| crystal | space group | system | functional | remark | surface formation energy [J/m²] |
|---|---|---|---|---|---|
| indium tantalum oxide InTaO3 | C2/m | (100) slab, 9.5 Å film | PBEsol | - | 0.75 |
| intermetallic La6Co2Pd(11-20) surface | P-31m | 7.0 Å film | r2SCAN | - | 0.80 |
| intermetallic CaMgBi(100) surface | I4/mmm | 9.0 Å film | LDA | doubtful: it includes the strain energy of another functional's geometry | 0.92 |
| CaTi2WO8 | C2/m | (100) surface, 10.5 Å film | MACE-MPA-0 (machine-learned potential) | - | 0.49 |